First-principles data

* Ca + Ni system (two neutral atoms in free space), lowest electronic state found, relative to the separate atoms: scalar-relativistic ωB97M-V (remark: not checked against measurements) two-body interaction energy at 1.1 Å separation 38.21 eV, two-body interaction energy at 1.2 Å separation 22.83 eV, two-body interaction energy at 1.3 Å separation 13.29 eV, two-body interaction energy at 1.4 Å separation 7.534 eV, two-body interaction energy at 1.5 Å separation 4.136 eV, two-body interaction energy at 1.6 Å separation 2.162 eV
* fluorinated bixbyite In2O3(111), with 3.4 F per nm², reaction In(CH3)* + F* + Al(CH3)3(g) → In(CH3)2* + AlF(CH3)2(g) at a top In atom (originally bonded to 3 O and 3 F), 1.78 nm² cell: rev-vdW-DF2//r²SCAN+rVV10 (remark: not checked against measurements; a state may be metastable) ΔE_rxn for the ligand-uptake step 0.69 eV
* bare Cu2O(111), ordered monolayer of the alcohol C4H10O (R-OH → RO* + H*, R = butyl, H* on a surface anion): BEEF-vdW on rev-vdW-DF2 geometries (remark: this kind of calculation missed its lab check; a non-stoichiometric surface may be more stable; at one density or more, not every molecule is bonded to the surface; at one density or more, protons moved, so the layer isn't quite the equation's product; at one density or more, includes a rearrangement of the surface) surface coverage giving the lowest energy per molecule, out of 3.23 and 4.84 3.23 molecules/nm²
* zinc-blende AlAs, Fe_i, neutral, 2 unpaired electrons, 1e20 defects/cm³: r²SCAN + T-matrix and Boltzmann transport (remark: this method missed its lab check; leaves out scattering by the defect's spin or reorientation) average phonon-defect relaxation rate 1/τ at 0.5 THz, force-constant change only 0.0040 ns⁻¹, average phonon-defect relaxation rate 1/τ at 1 THz, force-constant change only 0.066 ns⁻¹, average phonon-defect relaxation rate 1/τ at 1.5 THz, force-constant change only 0.39 ns⁻¹, average phonon-defect relaxation rate 1/τ at 2 THz, force-constant change only 1.9 ns⁻¹, average phonon-defect relaxation rate 1/τ at 3 THz, force-constant change only 22 ns⁻¹, average phonon-defect relaxation rate 1/τ at 4 THz, force-constant change only 23 ns⁻¹
* the gas-phase dissociative electron attachment e⁻ + IrOF3 → IrF3 + O⁻: r²SCAN-D4//ωB97X-D3(BJ) (remark: not checked against measurements) thermochemical threshold at 0 K 2.94 eV
* a free-standing (100) film of 6 cation layers cut from monoclinic (P21/c) Hf0.5Zr0.5O2, Hf and Zr in alternate planes, with 2 × (O replaced by NH) on each face per 27 Å² cell: LDA on r²SCAN+rVV10 geometries (remark: not checked against measurements) specific surface energy (mean of both faces, relative to the crystal and free NH3 and H2O at 0 K) 2.78 J m-2, E − E_ref (ref.: bulk monoclinic P21/c with isolated NH3 and H2O at 0 K) 794.6 meV per cation, ΔE_rxn of the bare slab with NH3, evolving H2O, per O exchanged for NH (negative if exothermic) 0.742 eV
* homogeneous gas reaction in which RhCl(PF3)2 oxidatively adds HCl to afford RhHCl2(PF3)2: ωB97M-V//ωB97X-D3(BJ) Eckart transmission coefficient for the highest-energy transition state at 100 °C 1, Eckart transmission coefficient for the highest-energy transition state at 200 °C 1, Eckart transmission coefficient for the highest-energy transition state at 300 °C 1, Eckart transmission coefficient for the highest-energy transition state at 400 °C 1
* rutile SnO2 (P42/mnm), Al_Sn: DFT-HSE06 (remark: not checked against measurements) minimum stable charge state -1 e
* Mo-O bond breaking by OH⁻(aq) in MoO3 modeled as a MoO2(OH)-OMoO2OH cluster, 3 further explicit waters, etchant at 1 mol/L, hydrolysis: LC-ωPBE-D3(BJ)/SMD//B3LYP-D4 (remark: this method missed its lab check; the metal has fewer neighbors than in many solids, so may react far more easily than its film; the metal may hold too few waters; ωB97M-V's barriers on metals are below measured ones; forms with a further bridge, which can be much lower, were left out) activation free energy at 25 °C (largest rise from the reactants or any earlier minimum) 26.0 kJ/mol, decadic logarithm of the Eyring–Polanyi rate per bond in s⁻¹ at 25 °C with etchant at 1 mol dm⁻³ 8.2
* elementary step CH3N* + * → CH2N* + H* on RuAl(100) with Al termination: RPBE//rev-vdW-DF2 (remark: not checked against measurements) ΔE of reaction with adsorbates at infinite separation 0.07 eV
* benzaldehyde adsorbed on amorphous Al2O3 with 7.2 OH per nm², coverage 0.90 per nm², intact: r²SCAN+rVV10 (remark: one small patch, and a learned potential made the glass; the surface is metastable, as it has a lower form) shortest O_ads–Al_surf bond distance 2.00 angstrom, largest change in C-C bond length on adsorption -0.029 angstrom, maximum change in C–O bond length upon adsorption 0.029 angstrom
* N_O defect in amorphous InGaZnO4 with a low mass density of 5.24 g cm⁻³, at an O site originally bonded to Zn at 2.00 Å, In at 2.04 Å, In at 2.05 Å, Fermi level at the conduction band minimum, against ½N2 and ½O2: DFT-HSE06 (remark: a learned potential made the glass; not checked against measurements, and a related check on crystals missed; one site in one model) charged-state formation energy (q = +1) 5.02 eV, charged-state formation energy (q = -1) 3.67 eV
* zinc-blende BP (F-43m), Ru on B's site, charge +1, no free-carrier scattering, 1e20 defects/cm³: HSE06 (partly with r²SCAN force constants) + T-matrix and Boltzmann transport (remark: the same calculation in r2SCAN missed its lab check on dopants that give free carriers; from a small supercell, whose images affect the defect strongly) suppression of the phonon thermal conductivity at 300 K 70 %, increase in inverse thermal conductivity at 300 K 4.4 m K/kW
* clean Si(001)-2×1, reaction Si3H8(g) → Si2H5* + SiH3* (dissociative adsorption; the two halves go to facing atoms of two dimer rows) at whichever two nearby dimer atoms give the lowest path (bare Si and bare Si), 2.36 nm² cell: transition-state theory on rev-vdW-DF2//r²SCAN+rVV10 (remark: r2SCAN+rVV10 missed its lab check on barriers; a lower path may exist; a state with two lone dangling bonds may have a lower, spin-polarized form; its electronic state is in doubt) log10 of the number of barrier crossings per second per free site from the gas at 1 Torr, 400 °C -2.1, log10 of the number of barrier crossings per second per free site from the gas at 1 Torr, 600 °C -1.3, log10 of the number of barrier crossings per second per free site from the gas at 1 Torr, 800 °C -0.7, log10 of the number of barrier crossings per second per free site from the gas at 1 Torr, 1000 °C -0.3, log₁₀ of the first-order rate constant for reaction from the adsorbed state, in s⁻¹, at 400 °C 4.3, log₁₀ of the first-order rate constant for reaction from the adsorbed state, in s⁻¹, at 600 °C 6.3
* bond scission of adsorbed CH3C(C)OH that gives CH3C(C)O* and H* on ruthenium (0001): harmonic transition-state theory on rev-vdW-DF2 (remark: this method missed its lab check on barriers) log10 of the rate constant of the forward reaction in s⁻¹ at 200 °C 8.9, log10 of the rate constant of the forward reaction in s⁻¹ at 300 °C 9.7, log10 of the rate constant of the forward reaction in s⁻¹ at 400 °C 10.3, base-10 logarithm of the per-site reverse rate constant in s⁻¹ at 300 °C and unit coverages 7.1
* C (Fd-3m), recoiling C atom, bonded to 4 C, 184-atom cell at 0 K, kicked along [-1 0.19 0], 47° from pointing at a bonded neighbour, on a line that passes 0.7 Å from the C atom 3.5 Å ahead, one trajectory after a recoil of 35.7 eV: r²SCAN molecular dynamics PKA displacement at t = 25.63 fs 2.51 angstrom, PKA displacement at t = 36.48 fs 2.91 angstrom, PKA displacement at t = 54.87 fs 3.00 angstrom, PKA displacement at t = 81.53 fs 2.40 angstrom, PKA displacement at t = 122.29 fs 2.49 angstrom
* aqueous half-reaction [Mn(NH3)2(H2O)4]³⁺ + e⁻ ⇌ [Mn(NH3)2(H2O)4]²⁺: PBE0-D3(BJ)/SMD//B3LYP-D4 with no outer waters and a literature proton hydration energy (remark: the same calculation in ωB97M-V/SMD missed its lab check; the method's mean absolute error on like measurements is 0.38 V) E° vs SHE 1.67 V
* bare Co(0001), surface Co atom (bonded to 9 Co, and to F of the adsorbate; 0.1 Å above the adsorbate-free surface's top heavy atom; one of 4 alike) beside reacted F2 (split into 2 × F (on Co)), coverage 1.19 per nm²: r²SCAN ΔSCF on r²SCAN+rVV10 geometries (remark: its lab check passed, but had no case like this; its calibration, in a metal, may not carry over; other products may be lower; about the mean of a spin-split line) BE(Co 2p3/2) relative to the Fermi edge with single-line experimental calibration 778.30 eV
* lanthanum- and tungsten-doped TiO2 anatase (2 La and 1 W in place of titanium in 8 formula units), lowest arrangement found, stress-free, space group P1: HSE06 on r²SCAN+rVV10 geometries (remark: not checked against measurements; the anatase cell is probably only metastable; the anatase cell is partly reconstructed) computed E_gap 4.00 eV
* gas-phase reaction Al(CH3CH(CH2)CH3)2(hfac) → AlH(CH3CH(CH2)CH3)(hfac) + CH3C(CH2)CH3, hfac: hexafluoroacetylacetonate: r²SCAN-D4//PBE0-D3(BJ) (remark: the same calculation in ωB97M-V missed its lab check on main-group barriers) one-step enthalpy of activation, 298 K 167.1 kJ/mol
* α-Si3N4, Rh_Si, on the 6c site with 4 N neighbours at a mean 1.74 Å: DFT-HSE06 (remark: this charge state isn't settled) Rh–N nearest-neighbour bond length for charge +1 1.81 angstrom, Rh off-site displacement, q = +1 0.32 angstrom, Rh–N nearest-neighbour bond length for charge 0 1.85 angstrom, Rh off-site displacement, q = 0 0.34 angstrom, Rh–N nearest-neighbour bond length for charge -1 1.92 angstrom, Rh off-site displacement, q = -1 0.33 angstrom
* NiCp(NO) adsorbed on Al/Ni-terminated NiAl(110): detailed balance with unit sticking on r²SCAN+rVV10//rev-vdW-DF2 (remark: the same calculation in rev-vdW-DF2 missed its lab check on binding energies) log₁₀ of the desorption rate coefficient in s⁻¹ at 200 °C -8.6, log₁₀ of the desorption rate coefficient in s⁻¹ at 300 °C -4.1, log₁₀ of the desorption rate coefficient in s⁻¹ at 400 °C -0.9
* low-cristobalite SiO2(101) carrying 4.9 single silanol (≡Si–OH) sites per nm², etch step (*O)SnF3 + HF(g) + H2O(g) → *OH + H2O(g) + SnF4(g) (HF breaking the last Sn-O back bond, with H2O as the proton's relay; once the site has reacted with 2 HF; Sn in place of the reacting Si atom; the site also has a dative bond to *OH), 1.63 nm² cell: HSE06-D3(BJ)//r²SCAN+rVV10 (remark: not checked against measurements; a better way to the gas may need less; other bonds change too) energy to remove the two co-adsorbed product molecules to the gas phase 2.12 eV
* scission of surface-bound CHC into surface-bound CH and a carbon adatom on the Si termination of NbSi2(10-12): harmonic transition-state theory on RPBE//rev-vdW-DF2 log10 of the rate constant of the forward reaction in s⁻¹ at 200 °C 0.6, log10 of the rate constant of the forward reaction in s⁻¹ at 300 °C 2.8, log10 of the rate constant of the forward reaction in s⁻¹ at 400 °C 4.4, base-10 logarithm of the per-site reverse rate constant in s⁻¹ at 300 °C and unit coverages 6.4
* 4H-SiC (P63mc), interstitial Ni, 4H polytype, neutral, 1e20 defects/cm³: PBEsol (partly with r²SCAN force constants) + T-matrix and Boltzmann transport (remark: the same calculation in r2SCAN missed its lab check; from a small supercell, whose images affect the defect strongly) average inverse relaxation time for phonon-defect scattering at 2 THz 0.60 ns⁻¹, average inverse relaxation time for phonon-defect scattering at 3 THz 5.3 ns⁻¹, average inverse relaxation time for phonon-defect scattering at 4 THz 55 ns⁻¹, average inverse relaxation time for phonon-defect scattering at 6 THz 130 ns⁻¹, average inverse relaxation time for phonon-defect scattering at 8 THz 65 ns⁻¹, average inverse relaxation time for phonon-defect scattering at 12 THz 42 ns⁻¹
* gas-phase ion-pair formation e⁻ + Zr(vinyl)(OMe)3 → Zr(vinyl)(OMe)2⁺ + OCH3⁻ + e⁻: PBE0-D3(BJ)//ωB97X-D3(BJ) (remark: not checked against measurements) thermochemical threshold at 0 K 9.09 eV
* product complex for the gas-phase ligand-exchange reaction Al(CH3)2Cl + AlH3 → AlH(CH3)Cl + AlH2(CH3), singlet: r²SCAN-D4//ωB97X-D3(BJ) (remark: not checked against measurements) relative enthalpy at 298 K (vs. separated reactants) -142.6 kJ/mol
* gas-phase ligand-exchange reaction IrH(CO)4 + Al(CH3)3 → Ir(CH3)(CO)4 + AlH(CH3)2: transition-state theory with Eckart tunneling on ωB97M-V//ωB97X-D3(BJ) (remark: not checked against measurements) log10 of the ratio of reaction rate to collision rate at 100 °C in the high-pressure limit -31.4, log10 of the ratio of reaction rate to collision rate at 200 °C in the high-pressure limit -25.9, log10 of the ratio of reaction rate to collision rate at 300 °C in the high-pressure limit -22.3, log10 of the ratio of reaction rate to collision rate at 400 °C in the high-pressure limit -19.8
* single Sb atom on freestanding monolayer 1H-MoSe2 with an O_Se substitutional defect in the upper face: RPBE on r²SCAN+rVV10 geometries (remark: the same calculation in r2SCAN+rVV10 missed its lab check) E_sheet + E_free atom − E_sheet+atom at the most stable site -0.10 eV, relative energy of the permeation transition state (reference: isolated atom) 4.70 eV, relative energy of the deepest site (zero: adatom on pristine sheet) 0.03 eV, energy change from an adatom on the pristine sheet to the transition state for crossing the sheet 4.63 eV
* amorphous 2:1:1 indium-gallium-zinc oxide, O atom (bonded to 2 Ga and 2 Zn at 1.91 to 2.13 Å), defect-free, quenched sample 2: r²SCAN with semicore states (remark: such values missed their lab check; a learned potential made the glass; the sign means little, as η is near 1) nuclear quadrupole coupling constant C_Q of ¹⁷O -2.51 MHz
* clean (110) facet of W, reaction MoF6 → MoF5* + F* at a full inhibitor layer of bis(dimethylamino)dimethylsilane (bound by SiMe2(NMe2)2 → SiC4H12N* + C2H6N*; 1.3 per nm²), 1.48 nm² cell: optB88-vdW//r²SCAN+rVV10 (remark: not checked against measurements; an unconfirmed saddle; other bonds change too; the inhibitors move aside, over an unknown barrier) transition-state energy relative to the separated reactants -2.48 eV, Ea from the adsorbed state 0.06 eV, change in transition-state energy on inhibition, inhibited minus uninhibited, most favourable site on each surface 0.22 eV
* the aqueous oxidation of the Ge-H bond of GeH(SiH3)(OH)-H (a cluster model of SiGe) by peracetic acid, 3 further explicit waters, etchant at 1 mol/L, one-step oxidation: r²SCAN-D4/SMD//B3LYP-D4 (remark: this method missed its lab check; the change with temperature is unreliable; B3LYP-D4 and ωB97M-V disagree, so the saddle may be misplaced; ωB97M-V's barriers for Ge and SiGe are far above those from measured etch rates) decadic logarithm of the Eyring–Polanyi rate per bond in s⁻¹ at 80 °C with etchant at 1 mol dm⁻³ 3.1